rVV10 run on monoclinic V2MoTe6 (C2/m), nanosheet, 2L (remark: doubtful) finished: mean density of states in a window of roughly ±0.2 eV centred on EF = 0.428 states/eV per atom
DFT (PBEsol) run on monoclinic Fe3Ir8 (C2/m), (100) face, 12.2 Å slab finished: mean density of states in a window of roughly ±0.2 eV centred on EF = 1.174 states/eV per atom, spin polarization near EF = -0.25 %, largest single-site spin moment (m_max) = 2.797 μ_B
r2SCAN meta-GGA run on orthorhombic Pd3CuZn (Cmcm), (001) face, 4.0 Å slab finished: mean density of states in a window of roughly ±0.2 eV centred on EF = 0.588 states/eV per atom
vdW-DF3-opt2 run on trigonal Y3IrAg2 (P-3m1), (10-10) face, 17.1 Å slab finished: mean density of states in a window of roughly ±0.2 eV centred on EF = 0.744 states/eV per atom
r2SCAN+D3(BJ) run on trigonal HfNbWC3 (P3m1), (11-20) face, 6.3 Å slab finished: mean density of states in a window of roughly ±0.2 eV centred on EF = 0.457 states/eV per atom
SOGGA run on monoclinic Mg8Pt2Ni (C2/m), (110) face, 4.3 Å slab finished: mean density of states in a window of roughly ±0.2 eV centred on EF = 0.537 states/eV per atom
r2SCAN meta-GGA run on hexagonal MgCu3Ga2 (P6_3/mmc), (10-10) face, 10.8 Å slab finished: mean density of states in a window of roughly ±0.2 eV centred on EF = 0.291 states/eV per atom
WC run on hexagonal Zr6VGa2 (P-62m) finished: mean density of states in a window of roughly ±0.2 eV centred on EF = 1.018 states/eV per atom
HISS run on orthorhombic TaAlB (Cmcm), (001) face, 6.2 Å slab finished: mean density of states in a window of roughly ±0.2 eV centred on EF = 0.303 states/eV per atom
DFT-LDA run on MgSnP, (100)-oriented slab, film thickness ~9 Å, plane indexed on the ordered lattice, In replacing the outermost Mg atoms (remark: doubtful) finished: mean density of states in a window of roughly ±0.2 eV centred on EF = 0.581 states/eV per atom
r2SCAN meta-GGA run on Cu2Al, (10-10)-oriented slab, t_film ≈ 11 Å, surface ∥ parent {211}_cubic, outermost Al → Ag finished: mean density of states in a window of roughly ±0.2 eV centred on EF = 0.270 states/eV per atom
DFT (PBEsol) run on Ca3Ga4Si2, (110)-oriented slab, film thickness ~8 Å, plane indexed on the ordered lattice, Sr replacing the outermost Ca atoms finished: mean density of states in a window of roughly ±0.2 eV centred on EF = 0.542 states/eV per atom
BEEF-vdW run on TiPd, (010)-oriented slab, slab thickness of about 11 Å, surface indexed in the ordered cell finished: mean density of states in a window of roughly ±0.2 eV centred on EF = 1.417 states/eV per atom
DFT-LDA run on BaPdInSn2, (100)-oriented slab, film thickness ~10 Å, plane indexed on the ordered lattice, Cd replacing the outermost In atoms (remark: doubtful) finished: mean density of states in a window of roughly ±0.2 eV centred on EF = 0.431 states/eV per atom
optB88-vdW run on Mg2HfZn3, (101) film, about 12 Å thick ({310} on the underlying cubic axes), with In for the outermost Mg finished: mean density of states in a window of roughly ±0.2 eV centred on EF = 0.530 states/eV per atom
AM05 run on tetragonal Ba4Sr4Ca5 (I4/m), (100) face, 14.8 Å slab finished: mean density of states in a window of roughly ±0.2 eV centred on EF = 1.486 states/eV per atom